Compound; Symmetry; Functional; Magnetization M [μB/atom]
BaPuBr4; C2/c; r2SCAN+rVV10; 1.0